crystal & symmetry & system & functional & remark & free-to-bound emission linewidth at 0 K (hole capture in charge state +1) [eV] \\
\hline
monoclinic hafnium oxide & P2$_1$/c, No. 14 & interstitial Ta ($\mathrm{Ta_{i}}$), total magnetic moment 1 μB for q = +2 and 0 μB for q = +1 & DD-r2SCAN & the host also self-traps holes; such values missed their lab check & 0.46 \\